Crystal & Space group & Case & Functional & Remark & Result \\
\hline
wurtzite aluminum nitride & P6_3mc & hydrogen interstitial, charge 0, spin 1/2, about C3v symmetry, nucleus: N with 4 Al at 1.88 to 1.92 Å and 1 H at 2.11 Å, 2.11 Å from the atom with the most spin, mean of 3 alike & r²SCAN on HSE06 geometries & this charge is never the stable one & quadrupole coupling eQVzz/h of ¹⁴N 0.19 MHz; net spin on the atom (in its Voronoi cell) 0.066 electrons \\
amorphous Al2O3 with 7.2 OH per nm² & - & (dimethylamino)trimethylsilane adsorbed, 1.11 nm² cell & optB88-vdW//r²SCAN+rVV10 & not checked against measurements; one patch of a glass that a learned potential made; the slab has a lower form & molecular adsorption energy (negative if bound) -1.27 eV \\
bare a-InGaZnO4 surface & - & Cl atom (bonded to Ga of the surface) of reacted BCl3 (split into BCl2 (on O and Zn) and Cl (on Ga)), adsorbed at an areal density of 0.86/nm² & PBEsol ΔSCF on r²SCAN+rVV10 geometries & not checked against measurements; one small patch, and a learned potential made the glass; other products may be lower & core-level Cl 2p3/2 binding-energy shift (relative to Cl bonded to B in gaseous BCl3) -2.18 eV \\
formation of the I⁺ fragment ion from gaseous TaI3⁺ by neutral loss of TaI2 & - & - & ωB97M-V//ωB97X-D3(BJ) & not checked against measurements; includes a large, rough spin-orbit shift; a ground state's spin is unsure & dissociation energy at 0 K 6.47 eV \\
2H-molybdenum disulfide & P6_3/mmc & defect pair of the hydrogen interstitial and sulfur-site chlorine, 2H polytype, at the measured lattice, charge 0, Cs symmetry, local vibrational mode: the 2nd highest of 5, a bend or wag of H across its bonds to Mo and Cl & DFT-r2SCAN & - & harmonic wavenumber 738 cm-1; harmonic wavenumber (D in place of the defect's H) 539 cm-1 \\
gaseous W2F8S2, the dimer of WSF4 & - & from the crystal with space group Pca21, 8 formula units per primitive cell & rev-vdW-DF2 & - & dipole moment 0.00 D; lowest harmonic wavenumber 56 cm-1 \\
the reaction SiCl3* → SiCl2* + Cl* on Si-terminated tetragonal WSi2(112) & - & - & rev-vdW-DF2 & - & Si-Cl distance in the transition state (breaking bond) 2.60 Å; magnitude of the transition state's imaginary frequency (rigid slab) 24 cm-1; net Bader charge on the adsorbate in the transition state -0.67 e; zero-point correction to the forward barrier -0.02 eV \\
gaseous In(vinyl)3 & - & name: trivinylindium & binary-encounter-Bethe (BEB) theory on Hartree-Fock orbitals with an ωB97M-V threshold & not checked against measurements & total electron-impact ionization cross section at 70 eV 18.9 Å²; total electron-impact ionization cross section at 100 eV 18.3 Å²; total electron-impact ionization cross section at 200 eV 14.6 Å²; total electron-impact ionization cross section at 500 eV 8.65 Å²; total electron-impact ionization cross section at 1000 eV 5.28 Å² \\